BaNb₂O₆ (barium metaniobate) (P4/mmm) | rev-vdW-DF2 (remark: doubtful: it includes the strain energy of another functional's geometry) | formation energy from the elements -3.0 eV/atom
Ga₂Al₄P₃As₃ (P3m1) | r²SCAN | directionally averaged hole effective mass (harmonic mean) 0.341 m_0
Ca₂CuO₃ (dicalcium cuprate) (Immm), -1% uniaxial strain along [100] | GGA-PBEsol | lowest zone-centre optic mode frequency (negative when imaginary) 162.3 cm-1
stannite CuMn₂InSe₄ | B3LYP (remark: without LO-TO splitting) | top zone-centre optical mode 207 cm-1
K₄H₄TeSSe₂ (Cm) | HSE | computed E_g^dir 3.731 eV | directionally averaged hole effective mass (harmonic mean) 1.013 m_0
K₂TiCl₂I₄ (C2/m), on the lattice of K2HfCl2I4 | HLE16 | computed E_g^dir 0.890 eV
RhSn₂ (Fm3̄m) | PET-MAD-S 1.6 (machine-learned potential) | formation energy from the elements -0.4 eV/atom
ThCdNAs (R-3m), +0.75% uniaxial strain along [11-20] | GGA-PBEsol (remark: without LO-TO splitting) | top zone-centre optical mode 526 cm-1
HfMo₂O₈ (hafnium molybdate) (P3̄m1), -1.2% biaxial strain in the (0001) plane | HSE06+D3 | volume 16 Å³ per atom
Ga2TeSe2 (Cm) | rVV10 | formation energy from the elements -0.4 eV/atom
TaTiC₂ (P6̄m2) | GGA-PBEsol | computed band-gap energy 0.0 eV
TiNi₆P₄ (P6̄m2) | r²SCAN | DOS near E_F (about ±0.4 eV) 0.598 states/eV per atom
MgBeZn₂Te₄ (P3m1) | HISS+SOC | computed E_g^dir 2.656 eV
Cd2Zn4S2TeSe3 (C2) | GGA-PBEsol | volume 24 Å³ per atom
Pt₅AlSi (P4/mmm) | PET-OMat-S (machine-learned potential) | Voigt–Reuss–Hill shear modulus 78.18 GPa | isotropic Young's modulus in the Voigt–Reuss–Hill (VRH) scheme 208.1 GPa | C11 274.1 GPa | C12 179.0 GPa | C13 159.7 GPa | C33 297.2 GPa
RbLi₂H₃ (Immm) | r²SCAN+D4 | directionally averaged hole effective mass (harmonic mean) 0.510 m_0
Cu3SeF2 (Immm) | r²SCAN | volume 14 Å³ per atom
SrZnO2 (R-3m) | r²SCAN+D4 | formation energy from the elements -2.2 eV/atom
Ba2AuP (Fm-3m) | SOGGA11 | formation energy from the elements -0.8 eV/atom
HfSnO₄ (P2₁/m) | GGA-PBEsol | volume 11 Å³ per atom
Sr₂GeO₄ (strontium orthogermanate) (I4/mmm) | r²SCAN | lattice parameter a 3.835 Å | length of lattice vector c 12.35 Å | theoretical density 5.703 g/cm^3 | mean NN distance 2.074 Å | d_min(Ge–first shell) 1.897 Å | first-shell Ge bond distance (max.) 1.917 Å
Rb₂PdF₅ (P4/mmm), at 7.5 GPa | LDA | DOS near E_F (about ±0.2 eV) 0.061 states/eV per atom
FeTaF₆ (Fm3̄m), -1% uniaxial strain along [001] | r²SCAN+rVV10 | magnetic moment 0.4 μB/atom
Ca4PBiBr2 (P2/m) | r²SCAN | theoretical density 3.862 g/cm^3 | mean NN distance 2.991 Å | lattice parameter a 7.563 Å | unit-cell parameter b 4.404 Å | length of lattice vector c 7.702 Å | β (conventional cell) 110.1 deg
Hf₂ZrN₂ (C2/m) | r²SCAN | DOS near E_F (about ±0.4 eV) 0.350 states/eV per atom
KMgBiBr₆ (P312) | GGA-PBEsol | incompressibility 13 GPa
CaCu₃Si (I4mm) | LDA | volume 15 Å³ per atom
TiNbSiC (P6₃mc) | r²SCAN | room-temperature resistivity 19 μΩ·cm
Ag₈Al (I4/mmm), -3% biaxial strain in the (110) plane | EAM (force field) | energy relative to the unstrained structure 9.322 meV atom⁻¹ | average of the two in-plane principal stresses (tension taken as positive) -3.204 GPa
Ca2ScAgO4 (P4/mmm) | GGA-PBEsol | electron band mass 0.99 m_0
K₂LiIrH₆ (P3̄m1) | GGA-PBEsol (remark: without LO-TO splitting) | top zone-centre optical mode 1985 cm-1
CsPN2 (Fd-3m) | LDA | volume 13 Å³ per atom